Computed values

crystal  symmetry  method  ε$_{s}$
In$_{2}$O$_{6}$SiZn  R3  r²SCAN  14.9